formula  space group  case  method  remark  result
extra O atom at an interstitial site near the amorphous HfO2/amorphous In3GaZn2O8 interface  -  2.8 Å into the amorphous HfO2 from interface 1, bonded to 3 Hf + 1 O at charge +2, bonded to 3 Hf at charge -2, Fermi level at the VBM of amorphous In3GaZn2O8, against O2 molecules  HSE06  one site in one model; includes a wider rearrangement of the stack; the defect moves or rebonds away from this site; not checked against measurements  ΔE_f, charge state -2 3.01 eV
O dangling bond (backed by one Si) near the interface of SiO2 on Si0.75Ge0.25(001) strained to Si  -  5.3 Å into the amorphous SiO2 from interface 1, total charge 0, reaction: O-H + H′2 → O-H′ + HH′  r²SCAN+rVV10  one path at one site in one model; the products have a lower arrangement; the same calculation in HSE06 missed its lab check  final-state energy relative to the isolated neutral passivated site and gas-phase H2 -0.01 eV
isolated slab with 6 metal-atom layers built from bulk P21/c ZrO2 in the (-111) orientation  -  bare, doped with 1 Ti for Zr per 44 Å² cell, dopants in the outermost cation layer  LDA on r²SCAN+rVV10 geometries  not checked against measurements  E_sol vs. TiO2 (rutile, consumed) and ZrO2 (monoclinic, released) 0.236 eV per Ti; change in vacuum-level discontinuity on dopant incorporation (surface near the dopants minus remote surface) 0.19 eV
decomposition of adsorbed W(CH3)6 to adsorbed W(CH3)5 and adsorbed CH3 on the W(110) surface  -  -  RPBE//rev-vdW-DF2  this method puts whole depositions too far uphill  reaction energy at infinite separation of the adsorbed species -3.08 eV
a-In–Ga–Zn–O with cation ratio In:Ga:Zn = 10:1:1  -  O atom (of a hydroxyl; neighbours In at 2.10 Å (which has 6 O), In at 2.20 Å (6 O), In at 2.27 Å (6 O); H at 1.037 Å; 1.04 Å from the defect) at interstitial H (charge +1; as a hydroxyl; nearest metals In at 2.5 Å, In at 2.6 Å, In at 2.8 Å, In at 2.9 Å and In at 2.9 Å), broadening = 1 eV, energy calibrated to expt. ZnO peak  r²SCAN with a full core hole  not checked against measurements; a learned potential made the glass; the structure isn't a minimum in HSE06; includes a lasting rearrangement of the glass  X-ray absorption cross-section σ at O K-edge peak 1 of 2 0.63 Mb; cross section at the 2nd of 2 maxima in the O K-edge NEXAFS 1.48 Mb
gaseous SeH(NHMe)  -  name: hydrido(methylamido)selenium  CCSD(T)//ωB97X-D3(BJ)  not checked against measurements  VIE 9.14 eV; adiabatic ionization potential 8.08 eV; adiabatic EA (anion relaxes to weakly associated fragments) 0.36 eV; anion vertical detachment energy (anion consists of loosely bound fragments) 2.57 eV
freestanding (101)-oriented nonpolar Pbcn ZrO2 thin film with a thickness of 5 cation layers  -  indices in the a, b, c = 5.0, 5.6, 5.2 Å setting, adsorbate-free  r²SCAN on r²SCAN+rVV10 geometries  not checked against measurements  polymorph energy of the bulk from which the slab was cut, measured from the monoclinic (P21/c) bulk 125.9 meV per cation
H + Mn system (two neutral atoms in free space)  -  lowest electronic state identified  scalar-relativistic r²SCAN  -  energy separation of the two lowest-lying electronic configurations found at an internuclear distance of 1.2 Å 0.56 eV; energy separation of the two lowest-lying electronic configurations found at an internuclear distance of 1.3 Å 0.30 eV
reaction cyclo[C(CH2CH3)(SiH)CHCHCHCH]* → (EtCp)* + SiH* on Ni/Si-terminated NiSi(010) (axes b < a < c)  -  -  RPBE//rev-vdW-DF2  not checked against measurements  reaction energy at infinite separation of the adsorbed species -0.41 eV
clean tungsten (110) versus OH-terminated amorphous SiO2 (4.1 OH/nm²)  -  initial uptake of Hf(NO3)4 after the inhibitor (dimethylamino)trimethylsilane (100 Pa; a layer with a one-molecule gap in each cell wherever it stays), P_prec = 10 Pa  transition-state theory on r²SCAN+rVV10 (no better than guessing on published processes)  this method missed its lab check on sticking probabilities; first steps on ideal surfaces, not a film's selectivity; one patch of a glass that a learned potential made; the slab has a lower form; this approach missed its lab check on selectivity; uptake on SiO2 may be too high; uptake on W(110) may be too high  log10 of the uptake selectivity for W(110) over SiO2 (ratio of rates) at 150 °C 3.3; log10 of the uptake selectivity for W(110) over SiO2 (ratio of rates) at 250 °C 2.9
(0001) face of ruthenium with 25% of its hcp hollows filled by oxygen in a 2×2 superstructure  -  C atom (bonded to 3 H and N; one of 8 alike) of intact adsorbed Hf(NMe2)4, adsorption density 0.99 nm⁻²  r²SCAN ΔSCF on r²SCAN+rVV10 geometries  not checked against measurements  binding-energy shift ΔE_B of the C 1s level from that of C bound to 3 H and N in gaseous Hf[N(CH3)2]4 after addition of the adsorbate-free surface's work function φ -0.79 eV; initial-state C 1s binding-energy shift vs. C bound to 3 H and N in gas-phase TDMAH, after adding the adsorbate-free substrate's work function 0.99 eV; final-state (screening) part of the C 1s shift (relative to C bonded to 3 H and N in gaseous Hf(NMe2)4, after adding the adsorbate-free surface's work function) -1.78 eV
bare Cu(111) slab  -  reaction Ta(NMe2)5 → Ta(NMe2)4* + NMe2* (Ta(NMe2)5 = pentakis(dimethylamido)tantalum) at a full inhibitor layer of acetic acid (bound by AcOH → C2H3O2* + ½ H2; 6.7 per nm²), cell footprint 1.48 nm²  r²SCAN+rVV10  not checked against measurements; a surface atom is drawn up, over an unknown barrier; from a constrained structure, not a true saddle; the inhibitors move aside, over an unknown barrier  apparent activation energy relative to the separated reactants 2.13 eV; activation barrier from the adsorbed state 2.73 eV; change in transition-state energy due to the inhibitor (inhibited − uninhibited, most favorable site on each) 2.23 eV
an isolated pair of neutral Li and Ir atoms  -  lowest electronic state found, relative to the separate atoms  scalar-relativistic LDA  not checked against measurements; lacks spin-orbit coupling, which matters here  interaction potential at an internuclear distance of 1.3 Å 4.576 eV; interaction potential at an internuclear distance of 1.4 Å 2.077 eV; interaction potential at an internuclear distance of 1.5 Å 0.481 eV; interaction potential at an internuclear distance of 1.6 Å -0.566 eV; interaction potential at an internuclear distance of 1.8 Å -2.106 eV; interaction potential at an internuclear distance of 2 Å -2.908 eV
surface-hydroxylated α-Al2O3(0001) with bridge-bonded OH at an areal density of 15.3 nm⁻²  -  band of the Hf-Cl stretch of Cl bonded to Hf (one mode per cell) at the reacting site after the step O-H* + O-HfCl3* → (O)2HfCl2* + HCl (earlier: HfCl4 binds at O-H and loses Cl as HCl), cell covering 1.4 square nanometres  r²SCAN+rVV10  the product may have lower forms  average interatomic distance in the bonds that stretch 2.407 Å; interatomic force constant along the bond axis, from the Cartesian Hessian 10.0 eV/Å²
clean Si(001)-(2×1) under +1.5% biaxial strain  -  reaction GeH4(g) → GeH3* + H* (dissociative adsorption) at the two atoms of one dimer (bare Si and bare Si), cell cross-section 2.44 nm² parallel to the surface  rev-vdW-DF2//r²SCAN+rVV10  not checked against measurements  adsorption energy before reaction (negative if bound) -0.44 eV; overall reaction energy, from the separated reactants to the product -2.17 eV
the gas-phase dissociative electron attachment e⁻ + SnFCl2 → SnFCl⁻ + Cl  -  -  B2GP-PLYP-D3(BJ)//ωB97X-D3(BJ)  not checked against measurements  thermochemical threshold E_th(0 K) 0.30 eV
Mo(110)-(2×1) with 0.5 ML of O in threefold hollow sites  -  O atom (bonded to C, and to 2 Mo of the surface) of intact adsorbed MeCHO, adsorption density 0.89 nm⁻²  PBEsol ΔSCF on r²SCAN+rVV10 geometries  -  binding energy E_b of the oxygen 1s level with respect to the Fermi energy after calibration to one experimental line 531.38 eV
gaseous HfHCl3  -  name: trichlorohydridohafnium  ωB97X-D3(BJ)  -  Hf partial atomic charge (Hirshfeld) 0.66 e; H partial atomic charge (Hirshfeld) -0.16 e; per-atom Cl Hirshfeld charge -0.17 e
TaSi2  P6222  Ta vacancy  r²SCAN + transition-state theory with r²SCAN vibrations  this method missed its lab check on diffusion in compounds; a lower path may exist  log10 of the defect diffusion coefficient along the c axis in cm²/s at 300 °C -47.2
interstitial H in amorphous In-Ga oxide (In:Ga = 2:1)  -  -  DD-PBE0  a learned potential made the glass; leaves out levels buried in the valence band  σ_sites of the occupied KS H level, charge -1 0.17 eV
[Si(C6H4O2)2(OH)2]²⁻ anion in water  -  octahedral, singlet, ligand bound by 4 phenolic O; ligand, in any protonation state: catecholate  B3LYP-D4/C-PCM with 12 explicit outer waters  -  mean bond length from Si to the ligand's phenolic O 1.819 Å; mean Si–O(hydroxo) distance 1.755 Å; number of H-bonds donated by the solute to the outer waters 1; number of H-bonds accepted from outer-shell waters 8
the reaction NbF5* → NbF4* + F* on Si-terminated NbSi2(10-12)  -  -  RPBE//rev-vdW-DF2  the top lies below the separated reactants or products  saddle-point energy with respect to the gaseous reactant 0.63 eV
O_N at the 180° (10-10) domain wall in wurtzite AlN  -  zigzag wall with the IDB* structure, biaxial strain ⊥ c = -2%, q = +1, wall area 92 Å²/defect  r²SCAN on r²SCAN+rVV10 geometries  not checked against measurements; uncorrected for its images' field, which can attract the wall  energy of attraction between the defect and the domain wall (negative if they repel) 0.155 eV; magnitude of ΔE between the domains on either side of the wall 0.000 eV
zinc blende gallium monoarsenide  F-43m  C–As complex (C_As–As_Ga), charge -1, C3v symmetry, local vibrational mode: the highest of 2, 2-fold degenerate  PBEsol at r²SCAN's lattice  the cell may be too small  harmonic wavenumber for a supercell of 64 lattice sites with single-k-point sampling 524 cm-1